First-principles data

Within hybrid DFT (HSE06), a (010)-oriented surface of orthorhombic AlO₄W (Cmmm) (thickness t = 6.6 Å) (remark: doubtful: it includes the strain energy of another functional's geometry) is found to have a surface energy of 0.79 J m-2. A Pd_In center in zinc blende indium mononitride (1/16 substitution) was studied in r2SCAN+D3(BJ)-ATM, where its net spin magnetisation per cell equals 2.926 μ_B and its largest on-site spin moment equals 1.184 μ_B. A neutral V_Ni center (site 2 of 5) in monoclinic CoFe₄Ni₁₁ (C2/m) (vs. pure elements, 48 atoms/cell) was studied in DFT (PBEsol), where its energy of formation equals 1.93 eV. Within DFT (r2SCAN), a (010)-oriented surface of monoclinic Mg₂SSe₄Zn₃ (Cm) (thickness t = 6.0 Å) is found to have a calculated VBM–CBM gap of 2.89 eV. A (010)-oriented surface of monoclinic BiRhSr (P2₁/m) (thickness t = 6.8 Å) was studied in DFT (PBEsol), where its surface energy equals 0.96 J m-2. Within BEEF-vdW, a (010)-oriented surface of orthorhombic BiCoCuIn (Pmc2₁) (thickness t = 11.0 Å) (remark: doubtful: it includes the strain energy of another functional's geometry) is found to have a surface energy of 0.39 J m-2. A (001)-oriented surface of clinopyroxene cobalt metagermanate (thickness t = 9.9 Å) was studied in GAM, where its IP equals 5.30 eV. orthorhombic Ca₃In₃Sn₂ (Cmcm) was studied in DFT (PBEsol), where its average DOS within approximately ±0.4 eV of the Fermi level equals 0.511 states/eV per atom, its Hill-averaged shear modulus GH equals 18.06 GPa, its polycrystalline Young's modulus (Hill) equals 47.36 GPa, its Poisson's ratio from the Hill-averaged bulk and shear moduli equals 0.311, its longitudinal sound speed in the polycrystalline material equals 3.536 km s⁻¹ and its polycrystalline transverse sound velocity equals 1.851 km s⁻¹. Within hybrid DFT (HSE06), a Si_As center in tetragonal AsH₆NO₄ (I4̄2d) (1/4 substitution) (remark: doubtful: it includes the strain energy of another functional's geometry) is found to have an energy of substitution of -2.09 eV. Within DFT (r2SCAN), a Ga_Ge center (site 4 of 6) in monoclinic Ge₃Si (P2₁/m) (1/24 substitution) is found to have an energy of substitution of 0.24 eV. Within DFT (PBEsol), tetragonal Fe₄Zn₃ (I4/mmm) is found to have a compression modulus of 132 GPa. tetragonal Mo₂NbTi (P4/mmm) was studied in r2SCAN-L, where its average DOS within approximately ±0.4 eV of the Fermi level equals 1.204 states/eV per atom. A neutral Ga vacancy (site 3 of 3) in Ga6Al2As7Sb (Pmm2) (32-atom cell, from the pure elements) was studied in PET-OMat-S (machine-learned potential), where its energy of formation equals 2.65 eV. Within hybrid DFT (HSE06), the (100) surface of TbRh2B2C (I4/mmm) (3.8 Å film) is found to have an average DOS within approximately ±0.2 eV of the Fermi level of 0.270 states/eV per atom, a DOS spin polarization near EF of 0.43 % and a largest on-site spin moment of 5.962 μ_B. A P_S center in orthorhombic copper silver sulfide (Cmcm) (1/8 substitution) was studied in DFT (LDA) (remark: doubtful: it includes the strain energy of another functional's geometry), where its energy of substitution equals 0.67 eV. Within HSE12s, a (100)-oriented surface of tetragonal C₂HfTa (P4/nmm) (thickness t = 4.8 Å) is found to have a calculated VBM–CBM gap of 0.00 eV. A (112̄0)-oriented surface of trigonal Al₃CoCu₂ (P3m1) (thickness t = 6.8 Å) was studied in DFT (PBEsol), where its work function equals 4.26 eV. Within DFT (PBEsol), tetragonal GeLaMn₂Si (I4mm) is found to have an average DOS within approximately ±0.4 eV of the Fermi level of 0.699 states/eV per atom, a DOS spin polarization near EF of -20.59 % and a largest on-site spin moment of 1.887 μ_B. GeN3Br (P21/m) was studied in DFT (PBEsol), where its compression modulus equals 12 GPa. Within BEEF-vdW, a neutral V_Au center (next to 1 Ag and 6 Ba) in rhombohedral AgAu₂Ba₆Pd (R3) (cell size N_atoms = 30) is found to have an average DOS within approximately ±0.4 eV of the Fermi level of 0.768 states/eV per atom. Ir substituting for Si in 2H-SiC (P63mc) (4.17% Ir) was studied in r2SCAN+D3(BJ)-ATM, where its net spin magnetisation per cell equals 1 μ_B and its largest on-site spin moment equals 0.272 μ_B. Within DFT (PBEsol), a (112̄0)-oriented surface of trigonal Pb₂SSnTe₂ (P3̄m1) (thickness t = 4.4 Å) is found to have an electron affinity (EA) of 3.45 eV. A Se_S center in tetragonal Ag₂AuS₂ (I4/mmm) (1/10 substitution) was studied in DFT (r2SCAN), where its average DOS within approximately ±0.4 eV of the Fermi level equals 0.216 states/eV per atom. Hf2TaSe6 (C2/m) was studied in rev-vdW-DF2, where its average DOS within approximately ±0.2 eV of the Fermi level equals 0.320 states/eV per atom. Within vdW-DF-cx, cubic AlGaPdRu (F4̄3m) is found to have an average DOS within approximately ±0.4 eV of the Fermi level of 0.390 states/eV per atom. Within HSE12, Pb4S2SeTe (R-3m) is found to have a calculated direct gap Eg,dir of 1.087 eV. The (110) surface of PbSbO2I (P21/m) (11.0 Å film) was studied in DFT (PBEsol), where its surface energy equals 0.38 J m-2. Within hybrid DFT (HSE06), a Ni_Pd center in rhombohedral Ag₂BaGa₄Pd (R3̄m) (1/4 substitution) is found to have an average DOS within approximately ±0.4 eV of the Fermi level of 0.343 states/eV per atom. A (112̄0)-oriented surface of trigonal MgTe₄Zn₃ (P3m1) (thickness t = 10.8 Å) was studied in DFT (PBEsol), where its IP equals 5.39 eV. A (112̄0)-oriented surface of rhombohedral HInKSb (R3m) (thickness t = 6.8 Å) was studied in HISS, where its calculated VBM–CBM gap equals 1.14 eV. Within DFT (PBEsol), monoclinic N₂S₂Sr₅ (C2/m) is found to have a lattice parameter along the a axis of 13.81 Å, a length of lattice vector b of 4.875 Å, a cell length c of 7.973 Å, a ρ_calc of 4.013 g cm⁻³, a mean nearest-neighbour distance of 2.623 Å and a conventional unit cell angle β of 125.2 degrees. When CuInTe2 (I-42d) is measured, the band gap is 0.95 eV (chalcopyrite, 298 K). chalcopyrite copper indium ditelluride was studied in HSE12, where its calculated VBM–CBM gap equals 1.31 eV.